Q: What does transition-state theory with Eckart tunneling on ωB97M-V//ωB97X-D3(BJ) give for the gas-phase ligand exchange Ru(EtCp)2 + Al(CH3)3 → Ru(EtCp)(CH3) + Al(EtCp)(CH3)2 (remark: not checked against measurements; in ωB97M-V at 300 °C it's limited by the products' separation, so only an upper bound)?
A: The high-pressure-limit log₁₀(reaction efficiency per collision) at 100 °C is -40.2, the high-pressure-limit log₁₀(reaction efficiency per collision) at 200 °C is -31.3, the high-pressure-limit log₁₀(reaction efficiency per collision) at 300 °C is -25.6 and the high-pressure-limit log₁₀(reaction efficiency per collision) at 400 °C is -22.2.

Q: What does transition-state theory on optB88-vdW//r2SCAN+rVV10 give for the reaction Et2S2 → C2H5S* + C2H5S* (Et2S2 = diethyl disulfide) on bare Mo(110) slab (A = 1.12 nm², P = 10 Pa) (remark: r2SCAN+rVV10 missed its lab check on sticking probabilities; an upper limit; no saddle was found)?
A: The log10 of the reaction probability at 250 °C is 0.0.

Task: estimate the transition-state theory on r2SCAN+rVV10 result for the reaction Mo(PhEt)2 → C16H19Mo* + H* (by C-H scission; Mo(PhEt)2 = bis(ethylbenzene)molybdenum) on bare Pt(111) slab (A = 1.07 nm², P = 10 Pa) (remark: this method missed its lab check on sticking probabilities; a structure isn't fully relaxed; crowded by its periodic images; its electronic state is in doubt; with estimated vibrations).
Answer: log10 of the reaction probability at 250 °C 0.0

Q: What does transition-state theory with Eckart tunneling on ωB97M-V//ωB97X-D3(BJ) give for the gas-phase ligand exchange Si(CH3)4 + AlCl3 → SiCl(CH3)3 + Al(CH3)Cl2 (remark: not checked against measurements)?
A: The high-pressure-limit log₁₀(reaction efficiency per collision) at 100 °C is -19.3, the high-pressure-limit log₁₀(reaction efficiency per collision) at 200 °C is -16.3, the high-pressure-limit log₁₀(reaction efficiency per collision) at 300 °C is -14.3 and the high-pressure-limit log₁₀(reaction efficiency per collision) at 400 °C is -12.9.

Task: estimate the transition-state theory with Eckart tunneling on ωB97M-V//ωB97X-D3(BJ) result for the gas-phase ligand exchange MoO2Cl2 + SiH3N(CH3)2 → MoO2(N(CH3)2)Cl + SiH3Cl (remark: not checked against measurements).
Answer: high-pressure-limit log₁₀(reaction efficiency per collision) at 100 °C -9.5, high-pressure-limit log₁₀(reaction efficiency per collision) at 200 °C -8.9, high-pressure-limit log₁₀(reaction efficiency per collision) at 300 °C -8.5 and high-pressure-limit log₁₀(reaction efficiency per collision) at 400 °C -8.2

Task: estimate the transition-state theory on r2SCAN+rVV10 result for the reaction [C4H10N]* + Ru(tmm)(CO)3 → [C4H10N]Ru(tmm)(CO)2* + CO (Ru(tmm)(CO)3 = tricarbonyl(trimethylenemethane)ruthenium) at a full inhibitor layer of butylamine (bound by BuNH2 → C4H10N* + ½ H2; 5.6 per nm²) on TiN(100) (clean surface) (A = 1.78 nm², P = 10 Pa) (remark: not checked against measurements; from a constrained structure, not a true saddle; with estimated vibrations).
Answer: log10 of the reaction probability at 250 °C -39.0

Q: What does transition-state theory with Eckart tunneling on ωB97M-V//ωB97X-D3(BJ) give for the gas-phase oxidative addition of NH3 to Pt(CH3)2 to form PtH(CH3)2(NH2) (remark: this method missed its lab check on rates; may be far slower at low pressure)?
A: The high-pressure-limit log₁₀(reaction efficiency per collision) at 100 °C is -14.0, the high-pressure-limit log₁₀(reaction efficiency per collision) at 200 °C is -12.0, the high-pressure-limit log₁₀(reaction efficiency per collision) at 300 °C is -10.6 and the high-pressure-limit log₁₀(reaction efficiency per collision) at 400 °C is -9.6.

Task: estimate the transition-state theory with Eckart tunneling on ωB97M-V//ωB97X-D3(BJ) result for the gas-phase reaction MoCl5 + cyclo[NHSiH2NHSiH2] → Mo(NHSiH2NHSiH2Cl)Cl4 (second reactant: a molecular model of a silazane ring of two Si; surface modeled: silicon nitride) (remark: not checked against measurements; a structure keeps a stray imaginary mode; overstated, as the saddle lies below the reactants).
Answer: high-pressure-limit log₁₀(reaction efficiency per collision) at 100 °C -0.2, high-pressure-limit log₁₀(reaction efficiency per collision) at 200 °C -1.2, high-pressure-limit log₁₀(reaction efficiency per collision) at 300 °C -2.1 and high-pressure-limit log₁₀(reaction efficiency per collision) at 400 °C -2.7